An interstitial H atom complexed with O replacing As in GaAs (charge +1, spin 1/2, about Cs symmetry, nucleus: As with 4 Ga at 2.43 to 2.45 Å, 2.43 Å from the atom with the most spin, mean of 2 alike) was studied in HSE06 hybrid DFT (remark: this charge is never the stable one; the isotropic part lacks core polarization; in a test radical the isotropic part was over 25% off the all-electron value), where its smallest-magnitude principal value of the ⁷⁵As hyperfine tensor equals 25.4 MHz, its arsenic-75 hyperfine tensor eigenvalue with the middle absolute value equals 29.5 MHz and its ⁷⁵As hyperfine principal component A$_{zz}$ (largest in magnitude) equals 77.6 MHz.